Calculations on H interstitial defect in a low-density amorphous InGaZnO4 network (4.75 g cm⁻³) (q = +1, hydroxyl, r(O–Ga) = 1.93 Å, r(O–Zn) = 2.18 Å, r(H···O) = 2.16 Å for the next-nearest O) with r2SCAN meta-GGA (remark: a learned potential made the glass; this method's wavenumbers just missed their lab check) yield a harmonic O-H stretch wavenumber of 3566 cm-1, a O-H bond length of 0.975 Å and a Bader charge of H of 0.58 e.